Crystal, Symmetry, System, Functional, Remark, Result
CoRh, P4/mmm, 3 + 3 superlattice, PET-OMat-S (machine-learned potential), -, heat of formation 0.05 eV atom⁻¹
WSSe, -, "isolated sheet, two layers, parallel, S over a hollow", HSE06, -, computed VBM–CBM gap 1.53 eV
Ta2Nb2C2TeS, Pmn2_1, 2 + 2 superlattice, PET-OMAD-S (machine-learned potential), -, atomic volume 14.6 A^3/atom
FeW, P4/nmm, 2 + 2 superlattice, PBEsol, not the ground state, atomic volume 13.3 A^3/atom
La6LuSc, Pmm2, 1 + 1 superlattice, MACE-MPA-0 (machine-learned potential), -, bulk modulus B0 32 GPa
ZrNbC2, P4/mmm, -, PET-OMat-S (machine-learned potential), -, heat of formation -0.73 eV atom⁻¹
PdBrCl, Cc, 1 + 1 superlattice, r²SCAN+rVV10, -, computed VBM–CBM gap 0.84 eV
InGaSSe, -, isolated sheet, PBE+D3(BJ), -, unit-cell edge length a 3.817 Å; average distance from each atom to its closest neighbor 2.508 Å; distance between the outermost atomic planes 5.022 Å
PdPtGeSi, Pmc21, 1 + 1 superlattice, PBE, -, density of states within about 0.4 eV of the Fermi energy 0.268 states/eV per atom
Cu2ScGaO4, P-3m1, 1 + 1 superlattice, PBEsol, -, heat of formation -1.90 eV atom⁻¹
NaBiSe2, P3m1, -, r2SCAN, -, heat of formation -0.70 eV atom⁻¹
Fe4MnPtPd2, Pmmm, 1 + 1 superlattice, rSCAN, -, net spin moment 2.10 μB per atom
HfZrSeSTe2, Pm, 2 + 2 superlattice, LDA, -, density of states within about 0.4 eV of the Fermi energy 0.243 states/eV per atom
TiClF, P63/mmc, -, SevenNet-l3i5 (machine-learned potential), -, heat of formation -2.00 eV atom⁻¹
Sc2GaN3, Immm, -, PET-MAD-S 1.6+D3(BJ) (machine-learned potential), -, atomic volume 10.6 A^3/atom
Y2AlN3, Immm, -, PBE, -, atomic volume 12.9 A^3/atom